Simulation summary

HISS run on URhIn in P-62m finished: calculated bandgap = 0.00 eV
DFT-LDA run on RbNaPb2Sb2 in Cm finished: calculated bandgap = 0.00 eV
HSE12s run on Y4HfN5 in I4/m, (110) surface, 21.3 Å film finished: calculated bandgap = 0.00 eV
HSE run on ThS2 in Fm-3m, (111) surface plane, 11.4-Å-thick slab finished: calculated bandgap = 3.47 eV